Simulation summary

Q: What does r2SCAN give for Be1 Ca1 P4 Si1 Sn1 (I-4) (remark: without LO-TO splitting)?
A: The maximum zone-center phonon frequency (no LO-TO splitting) is 473 cm-1.